free pair of neutral vanadium and chromium atoms, lowest-lying state found, measured from the free-atom dissociation limit by scalar-relativistic r2SCAN (remark: not checked against measurements; r2SCAN's free V atom has a configuration that isn't the lowest in CCSD(T)) -> interatomic potential energy U(r) at r = 1.4 Å 1.649 eV, interatomic potential energy U(r) at r = 1.5 Å 0.236 eV, interatomic potential energy U(r) at r = 1.6 Å -0.628 eV, interatomic potential energy U(r) at r = 1.8 Å -1.051 eV
free pair of neutral arsenic and barium atoms, lowest-lying state found, measured from the free-atom dissociation limit by scalar-relativistic Hartree-Fock (remark: not checked against measurements) -> interatomic potential energy U(r) at r = 0.7 Å 897.3 eV, interatomic potential energy U(r) at r = 0.8 Å 545.8 eV, interatomic potential energy U(r) at r = 0.9 Å 342.6 eV, interatomic potential energy U(r) at r = 1 Å 225.0 eV, interatomic potential energy U(r) at r = 1.1 Å 152.8 eV, interatomic potential energy U(r) at r = 1.2 Å 105.6 eV